At the r²SCAN+D3(BJ)-ATM level, the neutral oxygen interstitial (Oᵢ) in InGaSSe (C2/m, no. 12) (24-atom cell, from the pure elements) shows a formation energy E_f of -1.2 eV.
According to LDA, neutral antisite gallium on the aluminum sublattice (Ga_Al) (site 2 of 3) in Ga₅Al₃AsSb₇ (Pmm2, no. 25) (32-atom cell, from the pure elements) (remark: doubtful: it includes the strain energy of another functional's geometry) has a formation energy E_f of 0.1 eV.
At the r²SCAN+SOC level, a neutral gallium-site vacancy (V_Ga) (next to 4 N) in Ga₃Al₃N₄As₂ (P3m1, no. 156) (36-atom cell, from the pure elements) shows a formation energy E_f of 0.9 eV.
At the GGA-PBEsol level, a neutral silver-site vacancy (V_Ag) in CaAg₂Ge₂ (I4/mmm, no. 139) (25-atom cell, from the pure elements) shows a formation energy E_f of 0.9 eV.